formula & symmetry & system & method & result \\
\hline
orthorhombic TaV₂Ge₆ & No. 21 & Zr-on-vanadium substitution (Zr_V), site fraction 1/8 & r2SCAN & density of states within about 0.4 eV of the Fermi level 0.409 states/eV per atom \\
A15 V₃Ir & - & Zr-on-vanadium substitution (Zr_V), site fraction 1/24 & r²SCAN+SOC & density of states within about 0.4 eV of the Fermi level 0.721 states/eV per atom \\
rhombohedral Ru₂CoCu₄Al & No. 160 & Pd-on-Ru substitution (PdRu) (next to 3 Al, 1 Co, 7 Cu and 3 Ru), site fraction 1/8 & MVS & density of states within about 0.4 eV of the Fermi level 0.558 states/eV per atom; spin polarisation near the Fermi level -26.93 %; net spin moment of the cell 13.51 μB; largest spin moment on one atom 2.105 μB \\
Zr6Ti12O & R-3m & neutral Ti vacancy (13-fold site), 38-atom cell & PBEsol & density of states within about 0.4 eV of the Fermi level 1.218 states/eV per atom \\
FeGe2 & I4/mcm & Ni substituting for Ge, 1 in 16 & PBEsol & density of states within about 0.4 eV of the Fermi level 0.573 states/eV per atom; spin polarisation near the Fermi level -23.59 %; net spin moment of the cell 9.513 μB; largest spin moment on one atom 1.321 μB \\
monoclinic In₃Ga₃P₂Sb₄ & No. 8 & neutral Sb antisite on the Ga site (SbGa) (next to 2 P and 2 Sb), simulation box of 36 atoms & PBEsol & density of states within about 0.4 eV of the Fermi level 0.128 states/eV per atom \\
orthorhombic Sr₂Mg₂GaSn & No. 26 & - & HSE06 & density of states within about 0.4 eV of the Fermi level 0.358 states/eV per atom \\
trigonal MgNi₅Te₆ & No. 162 & - & PBEsol & density of states within about 0.4 eV of the Fermi level 0.628 states/eV per atom; shear modulus (Hill average) 30.02 GPa; Young's modulus (Hill average) 81.78 GPa; Poisson's ratio (Hill average) 0.362; longitudinal speed of sound in a polycrystal 4.179 km/s; transverse speed of sound in a polycrystal 1.943 km/s \\
B2 IrAl & Pm-3m & - & r2SCAN & density of states within about 0.4 eV of the Fermi level 0.320 states/eV per atom \\
MgPd2Cu & P4/mmm & Pt substituting for Pd, 1 in 16 & r2SCAN & density of states within about 0.4 eV of the Fermi level 0.245 states/eV per atom \\
monoclinic ordered Sn₀.₁₂₅Ge₀.₈₇₅ & No. 12 & neutral Ge vacancy (VGe) (site 2 of 5), simulation box of 32 atoms & OFR2 & density of states within about 0.4 eV of the Fermi level 0.181 states/eV per atom \\
tetragonal Fe₇Ni & No. 139 & - & PBEsol & density of states within about 0.4 eV of the Fermi level 1.078 states/eV per atom; spin polarisation near the Fermi level -5.90 %; largest spin moment on one atom 2.469 μB \\